1. dehydrated amorphous SiO2 surface exposing strained silicon atoms and bearing 1.4 free OH groups per square nanometer, C atom (bonded to 3 H and C) of intact adsorbed EtSH, adsorbed at a surface density of 0.69 × 10¹⁴ per cm²: PBEsol ΔSCF on r²SCAN+rVV10 geometries (remark: not checked against measurements; one small patch, and a learned potential made the glass; the surface is metastable, as it has a lower form; at best metastable, as a reacted form is lower) ΔE_B(C 1s) relative to C bonded to 3 H and C in C2H5SH(g) 0.35 eV